Compound; Symmetry; System; Functional; Remark; Result
amorphous Si3N4 with 4.3 NH2 and 4.3 NH per nm²; -; "reaction Mo(CO)6 → Mo(CO)5* + CO at a full inhibitor layer of CF3COOH (bound by CF3COOH + NH2* → C2O2F3* + NH3; 3.4 per nm²), 1.16 nm² cell, gas at 10 Pa"; transition-state theory on optB88-vdW//r2SCAN+rVV10; "not checked against measurements; from a constrained structure, not a true saddle; its edge-sharing tetrahedra may be unusually reactive; one patch of a glass that a learned potential made; the slab has a lower form; with estimated vibrations"; log10(k/s⁻¹) from the adsorbed state at 250 °C -5.9
Ge; Fd3̄m, no. 227; Pt in an interstitial site at the coherent twin boundary with (111) twin plane, in the q = 0 charge state; r2SCAN (VASP); not checked against measurements; segregation energy at the lowest-energy site in the fault (negative = bound) -0.165 eV
3C-GaP; -; H at an interstitial site (Hᵢ), optimal growth conditions for doping, H at -0.71 eV on a chemical-potential scale where the pure element is 0; r2SCAN with HSE06 band edges; not checked against measurements; "formation energy E_f of the defect with charge +1 for a Fermi level at the top of the valence band 1.19 eV; formation energy E_f of the defect with charge -1 for a Fermi level at the top of the valence band 3.74 eV; defect formation energy E^f for a mid-gap Fermi level 2.32 eV"
Si + Se system (two neutral atoms in free space); -; pair potential normalized to the Coulomb repulsion of the bare nuclei, lowest electronic state obtained; scalar-relativistic r2SCAN; not checked against measurements; "interatomic screening function at 0.2 Å separation 0.263; interatomic screening function at 0.25 Å separation 0.206; interatomic screening function at 0.3 Å separation 0.160; interatomic screening function at 0.35 Å separation 0.127; interatomic screening function at 0.4 Å separation 0.102; interatomic screening function at 0.45 Å separation 0.0844"